Relaxed structures from a DFT study of interstitial H in amorphous In-Si oxide (In:Si = 14:1)

They can include metastable forms and reference structures, such as a clean host or a free molecule. Learned potentials proposed many of the starting structures, and made any amorphous part.

A periodic cell (HIn56O92Si4, charge +1), relaxed in r2SCAN:
153
Lattice="12.6699 0 0 0 12.6699 0 0 0 12.6699" pbc="T T T"
In 10.864 3.802 0.012
O 6.065 9.637 0.035
O 10.755 1.67 0.121
In 1.604 3.773 0.246
O 8.615 10.988 0.191
In 5.091 4.464 0.301
In 2.949 7.693 0.281
O 7.179 4.147 0.647
O 8.321 7.045 0.634
O 12.495 4.878 0.741
O 3.22 9.992 0.714
In 7.966 9.073 0.865
O 7.828 1.707 0.951
O 4.108 6.106 1.168
O 12.471 9.915 1.239
In 10.661 11.171 1.45
O 4.904 2.733 1.469
In 1.477 11.045 1.725
O 12.543 12.556 1.794
O 9.78 4.078 1.868
O 1.701 7.379 1.935
In 12.355 7.971 1.892
In 4.983 9.935 1.856
In 8.082 5.394 1.991
O 1.588 2.806 2.054
In 9.808 1.75 2.181
O 9.645 9.505 2.348
O 2.607 0.264 2.603
In 6.647 2.362 2.559
O 10.95 6.687 2.578
O 6.907 9.612 2.618
O 9.578 12.39 2.674
In 3.429 2.313 2.836
In 3.22 6.346 3.044
O 4.941 11.698 2.963
In 11.469 4.71 3.14
O 4.46 8.175 3.101
In 0.502 1.304 3.244
O 11.513 2.556 3.216
O 7.856 6.825 3.419
O 2.607 10.565 3.474
O 6.908 4.215 3.565
Si 3.491 11.962 3.589
O 3.542 4.376 3.735
In 9.636 7.833 3.716
In 8.354 10.846 3.656
O 8.426 1.979 3.813
O 12.658 9.013 3.806
O 5.2 1.874 4.048
O 0.525 5.51 4.115
In 6.429 8.115 4.179
O 1.908 2.075 4.742
In 3.332 9.075 4.742
O 0.444 12.349 4.703
O 10.091 5.189 4.849
O 7.311 12.207 4.806
In 8.635 3.753 4.933
O 8.246 9.091 4.93
In 5.229 3.825 5.013
In 1.734 4.122 5.063
O 2.686 7.074 5.087
In 0.446 7.442 5.084
In 12.172 10.592 5.113
O 3.569 12.422 5.144
O 10.028 11.319 5.24
O 5.29 9.469 5.319
O 10.761 8.054 5.444
In 9.003 0.584 5.474
In 5.585 0.315 5.611
O 5.709 6.575 5.661
O 1.525 9.468 5.967
O 9.866 2.375 6.073
In 1.647 0.427 6.23
O 6.984 4.295 6.241
O 3.48 4.565 6.335
In 9.564 9.608 6.518
O 5.089 2.21 6.642
In 10.322 6.344 6.638
O 0.529 3.777 6.769
Si 6.723 5.837 6.76
In 3.877 6.596 6.948
O 8.104 6.616 7.044
O 12.621 6.924 7.008
O 7.694 0.833 7.199
O 11.642 10.284 7.178
In 11.447 2.683 7.33
In 5.811 9.621 7.268
O 3.622 8.817 7.409
Si 2.251 9.76 7.404
O 5.489 11.669 7.411
O 12.482 0.784 7.471
O 2.439 11.354 7.521
In 3.386 3.076 7.737
O 7.94 10.043 7.773
O 2.558 1.236 7.948
O 10.936 4.868 7.985
O 5.715 5.814 8.039
O 10.048 8.023 8.065
In 6.535 2.319 8.152
In 0.502 5.282 8.257
In 12.038 8.488 8.471
In 11.667 11.851 8.629
In 7.42 12.026 8.619
O 2.757 6.193 8.69
O 1.37 9.259 8.675
In 3.935 12.334 8.738
O 7.778 3.708 8.899
In 8.148 7.94 8.936
O 6.114 8.435 8.974
O 1.739 3.687 9.215
O 4.694 3.44 9.312
O 5.699 0.793 9.383
O 10.745 2.615 9.352
O 9.64 12.18 9.381
In 9.636 4.395 9.606
O 0.23 6.861 9.668
In 1.207 1.682 9.758
In 6.467 4.937 9.892
In 2.287 7.846 9.874
O 11.529 9.997 9.916
O 8.319 6.105 10.083
O 4.029 10.648 10.087
O 12.286 0.387 10.242
In 3.252 4.769 10.324
O 7.221 11.047 10.436
O 2.964 0.625 10.499
In 10.061 1.223 10.684
In 5.67 9.502 10.691
O 8.767 8.705 10.874
In 9.501 10.626 10.856
In 4.687 1.787 11.054
O 5.048 5.673 11.145
H 4.596 7.006 11.087
O 4.081 7.929 11.103
O 10.863 5.348 11.175
O 8.043 1.203 11.265
O 6.308 3.053 11.416
O 9.042 3.467 11.61
O 0.63 2.38 11.72
In 0.022 6.385 11.726
In 9.576 6.96 11.696
O 1.377 8.408 11.671
O 2.004 5.709 11.788
In 12.561 9.882 11.752
In 3.359 11.573 11.824
O 3.473 3.372 11.933
O 11.095 11.484 12.104
Si 7.709 2.714 12.239
In 7.067 12.252 12.213
O 5.07 0.06 12.332
O 1.322 11.573 12.27
In 12.581 0.53 12.415
O 11.421 7.903 12.432

A periodic cell (HIn56O92Si4, charge +1), relaxed in HSE06:
153
Lattice="12.6699 0 0 0 12.6699 0 0 0 12.6699" pbc="T T T"
In 10.819 3.828 0.037
O 6.061 9.62 0.021
O 10.77 1.692 0.105
In 1.599 3.743 0.23
O 8.596 10.982 0.154
In 5.088 4.47 0.284
In 2.932 7.664 0.265
O 7.177 4.24 0.586
O 8.356 7.091 0.645
O 12.505 4.849 0.663
O 3.225 9.997 0.709
In 7.96 9.098 0.878
O 7.876 1.825 1.014
O 4.104 6.108 1.158
O 12.495 9.909 1.264
O 4.928 2.772 1.497
In 10.685 11.169 1.467
In 1.492 11.061 1.706
In 4.979 9.937 1.842
O 12.56 12.563 1.785
O 9.777 4.128 1.887
O 1.714 7.365 1.939
In 12.382 7.969 1.909
In 8.064 5.417 1.985
O 1.605 2.812 2.053
In 9.802 1.756 2.188
O 9.639 9.532 2.347
O 2.614 0.277 2.604
In 6.648 2.372 2.595
O 10.988 6.701 2.621
O 6.902 9.649 2.61
O 9.572 12.393 2.642
In 3.435 2.331 2.826
In 3.248 6.351 3.039
O 4.922 11.683 2.964
O 4.471 8.184 3.098
In 0.505 1.315 3.232
O 11.513 2.564 3.183
In 11.428 4.716 3.208
O 7.856 6.857 3.4
O 2.591 10.57 3.469
O 6.917 4.22 3.567
Si 3.478 11.963 3.586
In 9.635 7.861 3.695
In 8.35 10.88 3.658
O 8.434 1.98 3.835
O 3.542 4.388 3.752
O 12.632 9 3.849
O 5.184 1.889 4.056
O 0.501 5.488 4.157
In 6.436 8.145 4.172
O 1.879 2.078 4.745
In 3.334 9.077 4.729
O 0.437 12.355 4.707
O 7.307 12.241 4.818
In 8.622 3.745 4.95
O 10.07 5.17 4.876
O 8.244 9.123 4.901
In 5.227 3.825 5.019
In 1.729 4.113 5.079
O 2.691 7.076 5.073
In 0.455 7.428 5.091
In 12.181 10.602 5.13
O 3.56 12.426 5.138
O 10.022 11.334 5.244
O 5.281 9.464 5.322
O 10.712 8.039 5.446
In 9.001 0.589 5.507
In 5.56 0.309 5.597
O 5.706 6.603 5.664
O 1.555 9.465 5.964
O 9.869 2.375 6.077
In 1.627 0.433 6.231
O 6.972 4.321 6.222
O 3.481 4.538 6.342
In 9.564 9.603 6.495
In 10.311 6.348 6.645
O 5.136 2.194 6.652
O 0.495 3.785 6.772
Si 6.713 5.854 6.753
In 3.869 6.584 6.941
O 12.608 6.931 7.004
O 8.094 6.621 7.05
O 11.634 10.297 7.18
O 7.767 0.821 7.269
In 11.434 2.675 7.348
In 5.804 9.618 7.263
O 3.638 8.799 7.409
Si 2.272 9.743 7.405
O 5.5 11.668 7.401
O 12.465 0.776 7.466
O 2.455 11.335 7.532
In 3.417 3.052 7.742
O 7.939 10.034 7.736
O 2.57 1.225 7.928
O 10.917 4.88 7.995
O 5.702 5.818 8.026
O 10.05 8.035 8.056
In 6.557 2.278 8.182
In 0.488 5.279 8.245
In 12.034 8.496 8.467
In 11.665 11.857 8.646
In 7.433 11.98 8.601
O 2.744 6.174 8.673
O 1.382 9.217 8.657
In 3.948 12.32 8.733
O 7.754 3.711 8.907
In 8.159 7.945 8.929
O 6.136 8.451 8.968
O 1.745 3.663 9.2
O 10.698 2.618 9.347
O 4.693 3.423 9.319
O 5.703 0.776 9.392
O 9.654 12.177 9.433
In 9.615 4.408 9.605
O 0.212 6.843 9.66
In 1.24 1.664 9.767
In 6.454 4.953 9.872
In 2.257 7.801 9.871
O 11.569 10 9.924
O 8.302 6.114 10.078
O 4.047 10.654 10.093
O 12.296 0.398 10.231
In 3.242 4.743 10.316
O 7.21 11.011 10.401
O 2.989 0.612 10.479
In 10.028 1.253 10.699
In 5.651 9.478 10.684
O 8.826 8.707 10.83
In 9.533 10.621 10.871
In 4.692 1.777 11.055
O 5.03 5.653 11.12
H 4.569 7 11.066
O 4.061 7.91 11.087
O 10.821 5.361 11.183
O 8.038 1.194 11.345
O 6.298 3.031 11.444
O 9.037 3.455 11.601
O 0.705 2.311 11.724
In 0.008 6.356 11.713
In 9.575 6.98 11.695
O 1.385 8.397 11.663
O 1.998 5.702 11.758
In 12.571 9.856 11.772
In 3.356 11.567 11.811
O 3.477 3.366 11.938
O 11.113 11.45 12.131
In 7.039 12.203 12.141
O 5.067 0.045 12.326
Si 7.702 2.743 12.267
O 1.328 11.564 12.264
In 12.57 0.513 12.398
O 11.45 7.885 12.448

A periodic cell (In56O92Si4), relaxed in r2SCAN:
152
Lattice="12.6699 0 0 0 12.6699 0 0 0 12.6699" pbc="T T T"
In 10.887 3.777 0.009
O 6.072 9.758 0.011
O 10.766 1.649 0.139
In 1.616 3.782 0.248
In 2.989 7.549 0.2
O 8.627 10.964 0.171
In 5.126 4.427 0.292
O 7.219 4.146 0.618
O 8.291 7.048 0.637
O 3.21 10.087 0.737
O 12.497 4.88 0.76
In 7.956 9.076 0.856
O 7.89 1.731 1.01
O 4.109 6.023 1.207
O 12.459 9.927 1.244
In 10.651 11.167 1.432
O 4.933 2.708 1.478
In 1.488 11.049 1.705
O 12.567 12.561 1.781
O 9.799 4.092 1.863
O 1.741 7.38 1.9
In 12.395 7.973 1.876
In 4.965 9.952 1.851
In 8.079 5.383 1.991
O 1.602 2.82 2.061
In 9.819 1.748 2.191
O 9.633 9.508 2.346
O 2.617 0.279 2.616
In 6.665 2.345 2.582
O 10.988 6.702 2.593
O 6.897 9.615 2.606
O 9.591 12.383 2.674
In 3.443 2.321 2.835
O 4.941 11.696 3
In 11.491 4.716 3.117
In 3.22 6.348 3.053
O 4.467 8.177 3.097
In 0.517 1.306 3.233
O 11.525 2.558 3.216
O 7.868 6.817 3.425
O 2.597 10.575 3.492
O 6.919 4.208 3.567
Si 3.485 11.968 3.606
In 9.648 7.837 3.704
In 8.355 10.851 3.652
O 8.446 1.975 3.839
O 3.55 4.369 3.756
O 12.666 9.008 3.8
O 5.209 1.874 4.062
O 0.543 5.508 4.116
In 6.434 8.115 4.17
O 1.9 2.079 4.749
In 3.338 9.08 4.744
O 0.444 12.351 4.691
O 10.111 5.188 4.848
O 7.319 12.213 4.807
In 8.65 3.758 4.941
O 8.252 9.091 4.917
In 5.231 3.821 5.03
In 1.743 4.123 5.078
O 2.691 7.081 5.089
In 0.447 7.442 5.083
In 12.184 10.592 5.11
O 10.03 11.322 5.241
O 3.561 12.438 5.158
O 5.3 9.472 5.311
O 10.764 8.054 5.441
In 9.008 0.586 5.497
In 5.586 0.319 5.61
O 5.714 6.584 5.673
O 1.513 9.473 5.963
O 9.865 2.383 6.096
In 1.631 0.44 6.229
O 6.99 4.297 6.24
O 3.483 4.578 6.352
In 9.569 9.608 6.51
In 10.333 6.341 6.641
O 5.079 2.216 6.652
O 0.555 3.776 6.798
Si 6.725 5.835 6.77
In 3.884 6.608 6.969
O 8.11 6.607 7.05
O 12.62 6.92 7.004
O 7.685 0.84 7.21
O 11.641 10.286 7.174
In 11.457 2.689 7.341
In 5.811 9.632 7.263
O 12.446 0.771 7.423
O 3.616 8.841 7.386
Si 2.24 9.774 7.399
O 5.481 11.68 7.388
O 2.417 11.37 7.513
In 3.378 3.098 7.764
O 7.941 10.046 7.752
O 2.536 1.257 7.95
O 10.947 4.864 7.989
O 5.716 5.794 8.045
O 10.047 8.025 8.057
In 6.518 2.328 8.172
In 0.537 5.297 8.274
In 12.036 8.488 8.471
In 11.665 11.861 8.625
In 7.401 12.02 8.62
O 2.735 6.214 8.688
O 1.361 9.268 8.668
In 3.927 12.362 8.717
O 7.776 3.711 8.913
In 8.148 7.948 8.936
O 6.112 8.415 8.935
O 4.71 3.42 9.32
O 1.772 3.717 9.256
O 5.705 0.781 9.385
O 10.74 2.598 9.355
O 9.636 12.183 9.377
In 9.645 4.384 9.607
O 0.212 6.867 9.67
In 1.224 1.72 9.794
In 6.483 4.951 9.923
In 2.291 7.891 9.902
O 11.519 10.001 9.908
O 4.054 10.705 10.038
O 8.345 6.102 10.078
O 12.303 0.405 10.222
In 3.321 4.834 10.35
O 7.203 10.963 10.385
O 2.954 0.638 10.5
In 10.037 1.218 10.701
In 5.557 9.383 10.688
In 9.492 10.617 10.837
O 8.782 8.688 10.866
In 4.68 1.778 11.065
O 3.944 8.087 11.114
O 10.859 5.329 11.191
O 5.096 5.612 11.201
O 8.041 1.107 11.337
O 6.332 2.972 11.442
O 9.068 3.377 11.59
O 0.593 2.404 11.739
In 0.01 6.405 11.732
In 9.563 6.945 11.709
O 1.28 8.346 11.719
O 1.994 5.694 11.801
In 12.546 9.879 11.752
In 3.349 11.553 11.796
O 3.464 3.356 11.932
O 11.09 11.491 12.088
O 1.3 11.56 12.227
In 6.989 12.11 12.158
O 5.042 0.056 12.338
Si 7.729 2.655 12.261
In 12.579 0.52 12.398
O 11.37 7.895 12.46

A periodic cell (In56O92Si4), relaxed in HSE06:
152
Lattice="12.6699 0 0 0 12.6699 0 0 0 12.6699" pbc="T T T"
In 10.831 3.816 0.036
O 6.058 9.707 0.014
O 10.779 1.683 0.118
In 2.977 7.395 0.15
In 1.608 3.733 0.226
O 8.602 10.96 0.151
In 5.13 4.4 0.266
O 7.217 4.194 0.594
O 8.312 7.086 0.641
O 12.509 4.852 0.667
O 3.23 10.228 0.76
In 7.939 9.097 0.877
O 7.919 1.801 1.044
O 4.131 5.983 1.214
O 12.492 9.922 1.272
In 10.674 11.15 1.45
O 4.952 2.721 1.5
In 1.501 11.09 1.684
In 4.961 9.974 1.845
O 12.583 12.576 1.77
O 9.793 4.145 1.885
O 1.77 7.341 1.885
In 12.44 7.968 1.887
In 8.057 5.408 1.985
O 1.62 2.824 2.059
In 9.821 1.743 2.193
O 9.624 9.529 2.348
O 2.62 0.297 2.634
In 6.671 2.358 2.602
O 11.034 6.719 2.631
O 6.889 9.661 2.609
O 9.596 12.38 2.648
In 3.452 2.335 2.828
O 4.923 11.684 3.049
In 3.262 6.351 3.053
O 4.477 8.192 3.091
In 0.518 1.32 3.226
O 11.524 2.568 3.182
In 11.445 4.724 3.19
O 7.866 6.857 3.397
O 2.569 10.585 3.505
O 6.93 4.212 3.572
Si 3.461 11.97 3.622
In 9.652 7.859 3.684
In 8.356 10.882 3.66
O 8.455 1.975 3.846
O 3.553 4.377 3.775
O 12.652 8.989 3.84
O 5.201 1.889 4.064
O 0.516 5.486 4.157
In 6.441 8.148 4.166
In 3.336 9.082 4.728
O 0.426 12.359 4.701
O 1.863 2.086 4.757
O 7.319 12.245 4.822
In 8.637 3.748 4.949
O 10.083 5.176 4.871
O 8.252 9.12 4.893
In 5.234 3.82 5.034
In 1.738 4.116 5.093
O 2.696 7.082 5.075
In 0.45 7.424 5.092
In 12.199 10.593 5.125
O 10.026 11.336 5.248
O 3.537 12.452 5.169
O 5.283 9.449 5.332
O 10.72 8.042 5.441
In 9.007 0.59 5.529
In 5.559 0.308 5.584
O 5.707 6.596 5.661
O 1.541 9.463 5.967
O 9.873 2.384 6.088
In 1.608 0.445 6.233
O 6.983 4.321 6.225
O 3.48 4.552 6.359
In 9.566 9.605 6.49
In 10.316 6.35 6.647
O 5.132 2.201 6.654
O 0.511 3.793 6.794
Si 6.715 5.855 6.754
In 3.872 6.596 6.96
O 8.095 6.623 7.05
O 12.607 6.929 7.004
O 11.637 10.295 7.175
O 7.769 0.829 7.283
In 5.798 9.627 7.273
O 12.441 0.775 7.439
In 11.44 2.689 7.355
O 3.625 8.817 7.405
Si 2.256 9.755 7.405
O 5.493 11.678 7.375
O 2.43 11.347 7.526
O 7.938 10.036 7.723
In 3.414 3.065 7.757
O 2.554 1.241 7.927
O 10.92 4.881 7.995
O 5.701 5.813 8.025
O 10.047 8.04 8.048
In 6.55 2.295 8.19
In 0.526 5.296 8.26
In 12.03 8.493 8.474
In 11.662 11.859 8.639
In 7.412 11.982 8.611
O 2.724 6.197 8.677
O 1.367 9.233 8.659
In 3.942 12.342 8.708
O 7.749 3.725 8.923
In 8.155 7.967 8.932
O 6.128 8.44 8.952
O 1.776 3.685 9.226
O 10.693 2.616 9.344
O 4.716 3.405 9.313
O 5.713 0.767 9.379
O 9.652 12.176 9.421
In 9.619 4.408 9.606
O 0.201 6.846 9.661
In 1.247 1.69 9.784
In 6.466 4.988 9.892
In 2.275 7.861 9.896
O 11.561 10.002 9.919
O 8.32 6.123 10.073
O 4.068 10.712 10.052
O 12.289 0.421 10.208
In 3.307 4.786 10.327
O 7.2 10.949 10.372
O 2.98 0.629 10.467
In 10.021 1.248 10.698
In 5.53 9.368 10.701
O 8.841 8.698 10.822
In 9.518 10.619 10.859
In 4.694 1.768 11.049
O 3.914 8.079 11.117
O 10.813 5.351 11.194
O 5.065 5.582 11.176
O 8.051 1.12 11.381
O 6.323 2.959 11.47
O 9.056 3.392 11.589
O 0.677 2.319 11.73
In 12.664 6.382 11.717
In 9.562 6.975 11.708
O 1.281 8.303 11.722
O 1.99 5.656 11.768
In 12.566 9.851 11.772
In 3.344 11.578 11.783
O 3.47 3.335 11.927
O 11.1 11.453 12.119
In 6.989 12.107 12.108
O 1.285 11.551 12.192
O 5.059 0.056 12.316
Si 7.727 2.676 12.277
In 12.559 0.5 12.377
O 11.393 7.881 12.479

A periodic cell (HIn56O92Si4, charge +1), relaxed in r2SCAN:
153
Lattice="12.6699 0 0 0 12.6699 0 0 0 12.6699" pbc="T T T"
In 10.859 3.804 0.016
O 6.071 9.728 0.029
O 10.759 1.67 0.123
O 8.621 10.989 0.18
In 1.595 3.77 0.253
In 2.972 7.71 0.269
In 5.085 4.436 0.358
O 7.178 4.197 0.607
O 8.304 7.058 0.648
O 3.219 10.015 0.724
O 12.487 4.876 0.756
In 7.965 9.087 0.862
O 7.86 1.769 0.988
O 4.121 6.097 1.171
O 12.473 9.919 1.248
O 4.924 2.689 1.488
In 10.665 11.175 1.454
In 1.48 11.051 1.725
O 12.546 12.562 1.795
O 9.778 4.09 1.87
O 1.718 7.383 1.92
In 12.369 7.973 1.892
In 4.981 9.949 1.864
In 8.07 5.392 2
O 1.593 2.806 2.06
In 9.81 1.756 2.18
O 9.642 9.51 2.349
O 2.603 0.262 2.615
In 6.654 2.317 2.6
O 10.961 6.695 2.586
O 6.905 9.61 2.618
O 9.579 12.395 2.675
In 3.429 2.305 2.849
In 3.218 6.347 3.041
O 4.939 11.704 2.981
In 11.48 4.716 3.128
O 4.461 8.177 3.099
In 0.5 1.305 3.249
O 11.515 2.562 3.213
O 7.859 6.81 3.445
O 2.604 10.563 3.483
O 6.907 4.197 3.557
Si 3.486 11.96 3.602
O 3.551 4.374 3.733
In 9.637 7.834 3.714
In 8.359 10.845 3.659
O 8.443 1.976 3.833
O -0.001 9.01 3.808
O 5.193 1.864 4.072
O 0.542 5.512 4.104
In 6.431 8.118 4.179
O 1.913 2.075 4.743
In 3.334 9.071 4.748
O 0.432 12.357 4.718
O 7.314 12.219 4.791
In 8.651 3.756 4.936
O 10.107 5.189 4.852
O 8.249 9.091 4.928
In 5.236 3.825 5.017
In 1.74 4.123 5.066
O 2.692 7.069 5.09
In 0.451 7.438 5.085
In 12.182 10.585 5.121
O 10.032 11.313 5.243
O 3.564 12.42 5.157
O 5.293 9.479 5.316
O 10.764 8.056 5.444
In 9.017 0.578 5.474
In 5.585 0.298 5.615
O 5.713 6.591 5.68
O 1.524 9.464 5.973
O 9.868 2.373 6.089
In 1.649 0.429 6.235
O 6.994 4.303 6.23
O 3.492 4.561 6.337
In 9.572 9.599 6.52
In 10.332 6.345 6.642
O 5.112 2.208 6.654
O 0.524 3.788 6.762
Si 6.732 5.838 6.765
In 3.88 6.592 6.959
O 12.62 6.923 7.007
O 8.113 6.613 7.053
O 7.717 0.798 7.205
O 11.644 10.286 7.187
In 11.45 2.689 7.342
In 5.809 9.608 7.269
O 3.623 8.816 7.407
Si 2.25 9.758 7.411
O 5.493 11.661 7.411
O 12.503 0.799 7.504
O 2.433 11.353 7.526
In 3.411 3.075 7.744
O 7.942 10.02 7.768
O 2.579 1.238 7.939
O 10.941 4.865 7.992
O 5.726 5.794 8.046
In 6.57 2.287 8.143
O 10.055 8.016 8.073
In 0.51 5.287 8.257
In 12.047 8.481 8.486
In 11.662 11.851 8.64
In 7.423 11.993 8.617
O 2.763 6.191 8.701
O 1.377 9.248 8.684
In 3.938 12.336 8.735
O 7.802 3.682 8.886
In 8.149 7.937 8.943
O 6.11 8.415 8.966
O 1.734 3.671 9.201
O 4.689 3.468 9.339
O 5.702 0.797 9.383
O 10.741 2.605 9.364
O 9.63 12.176 9.398
In 9.647 4.395 9.611
In 1.194 1.668 9.738
O 0.241 6.855 9.671
In 6.479 4.898 9.874
In 2.334 7.869 9.898
O 11.526 9.993 9.922
O 8.303 6.088 10.092
O 4.016 10.658 10.077
O 12.281 0.38 10.249
In 3.21 4.755 10.327
O 7.198 10.995 10.411
O 2.962 0.637 10.492
In 10.027 1.227 10.702
In 5.604 9.444 10.697
O 8.774 8.691 10.877
In 9.508 10.613 10.86
In 4.689 1.793 11.052
H 4.776 6.682 11.15
O 4.073 7.929 11.128
O 10.858 5.351 11.184
O 5.059 5.671 11.152
O 8.01 1.181 11.31
O 6.308 3.073 11.411
O 9.046 3.44 11.6
O 0.643 2.376 11.713
In 0.024 6.398 11.729
In 9.567 6.952 11.715
O 1.35 8.387 11.685
O 1.992 5.681 11.8
In 12.56 9.881 11.76
In 3.351 11.581 11.817
O 3.491 3.386 11.951
O 11.099 11.48 12.11
In 7.021 12.175 12.175
O 5.053 0.073 12.332
Si 7.703 2.721 12.253
O 1.318 11.572 12.267
In 12.58 0.532 12.411
O 11.408 7.9 12.448

A periodic cell (HIn56O92Si4, charge +1), relaxed in HSE06:
153
Lattice="12.6699 0 0 0 12.6699 0 0 0 12.6699" pbc="T T T"
In 10.816 3.83 0.04
O 6.061 9.684 0.022
O 10.767 1.692 0.102
O 8.6 10.982 0.148
In 1.589 3.744 0.238
In 5.078 4.439 0.345
In 2.962 7.685 0.252
O 7.167 4.258 0.579
O 12.492 4.853 0.684
O 8.334 7.096 0.651
O 3.225 10.026 0.719
In 7.955 9.107 0.878
O 7.886 1.855 1.029
O 4.12 6.098 1.162
O 12.497 9.912 1.273
O 4.937 2.722 1.512
In 10.689 11.169 1.472
In 1.494 11.067 1.707
O 12.561 12.568 1.784
O 9.773 4.136 1.888
O 1.735 7.371 1.923
In 12.398 7.968 1.908
In 4.978 9.952 1.852
In 8.056 5.415 1.993
O 1.61 2.809 2.056
In 9.805 1.757 2.186
O 9.635 9.535 2.349
O 2.609 0.271 2.615
In 6.655 2.338 2.622
O 10.998 6.71 2.626
O 6.901 9.649 2.614
O 9.575 12.395 2.646
In 3.432 2.32 2.844
In 3.247 6.352 3.036
O 4.922 11.69 2.987
O 4.473 8.186 3.099
In 0.501 1.315 3.235
O 11.514 2.568 3.179
In 11.44 4.722 3.192
O 7.858 6.849 3.415
O 2.589 10.566 3.479
O 6.916 4.206 3.564
Si 3.471 11.959 3.599
O 3.55 4.388 3.749
In 9.638 7.861 3.695
In 8.354 10.878 3.662
O 8.446 1.976 3.844
O 12.643 8.996 3.851
O 5.181 1.883 4.077
O 0.517 5.49 4.145
In 6.439 8.147 4.175
O 1.883 2.079 4.743
In 3.335 9.072 4.736
O 0.431 12.36 4.717
O 7.312 12.248 4.812
In 8.638 3.746 4.949
O 10.084 5.17 4.876
O 8.248 9.121 4.902
In 5.236 3.83 5.019
In 1.734 4.115 5.083
O 2.696 7.071 5.079
In 0.457 7.423 5.093
In 12.193 10.594 5.138
O 3.553 12.426 5.15
O 10.029 11.327 5.246
O 5.282 9.466 5.326
O 10.716 8.04 5.446
In 9.018 0.581 5.506
In 5.558 0.293 5.595
O 5.708 6.608 5.677
O 1.553 9.461 5.972
O 9.874 2.372 6.085
In 1.628 0.436 6.236
O 6.984 4.324 6.215
O 3.494 4.532 6.344
In 9.572 9.594 6.498
In 10.32 6.347 6.648
O 5.162 2.19 6.664
O 0.489 3.796 6.764
Si 6.722 5.854 6.756
In 3.872 6.579 6.951
O 12.607 6.928 7.004
O 8.102 6.62 7.056
O 11.638 10.297 7.189
O 7.807 0.783 7.282
In 5.801 9.608 7.269
In 11.436 2.68 7.357
O 3.637 8.798 7.413
Si 2.269 9.743 7.413
O 5.507 11.664 7.402
O 12.481 0.787 7.49
O 2.451 11.335 7.536
In 3.449 3.048 7.747
O 7.944 10.012 7.734
O 2.589 1.228 7.919
O 10.921 4.875 8
O 5.714 5.804 8.033
O 10.057 8.026 8.065
In 6.604 2.243 8.165
In 0.494 5.283 8.246
In 12.043 8.486 8.484
In 7.44 11.945 8.605
O 2.749 6.174 8.685
O 1.387 9.213 8.668
In 11.664 11.855 8.656
In 3.952 12.325 8.73
O 7.78 3.684 8.892
In 8.158 7.941 8.935
O 6.132 8.437 8.966
O 1.738 3.649 9.185
O 4.686 3.466 9.345
O 5.701 0.79 9.389
O 10.697 2.609 9.359
O 9.649 12.171 9.452
In 9.626 4.409 9.611
O 0.227 6.838 9.663
In 1.23 1.655 9.754
In 6.463 4.911 9.852
In 2.309 7.83 9.893
O 11.566 9.995 9.931
O 8.283 6.097 10.086
O 4.033 10.669 10.086
O 12.3 0.388 10.237
In 3.195 4.731 10.317
O 7.184 10.971 10.389
O 2.989 0.63 10.473
In 9.997 1.256 10.711
In 5.581 9.421 10.696
O 8.832 8.694 10.832
In 9.539 10.607 10.879
In 4.697 1.787 11.053
O 5.042 5.66 11.13
H 4.762 6.658 11.13
O 4.048 7.915 11.112
O 10.82 5.363 11.19
O 8.004 1.187 11.366
O 6.298 3.067 11.431
O 9.034 3.445 11.601
O 0.712 2.312 11.721
In 0.012 6.373 11.717
In 9.568 6.973 11.711
O 1.351 8.368 11.681
O 1.984 5.664 11.774
In 12.572 9.856 11.779
In 3.35 11.582 11.807
O 3.496 3.381 11.952
O 11.115 11.447 12.137
In 7.008 12.154 12.118
O 5.056 0.061 12.324
Si 7.694 2.748 12.274
O 1.324 11.564 12.261
In 12.568 0.515 12.394
O 11.434 7.883 12.463
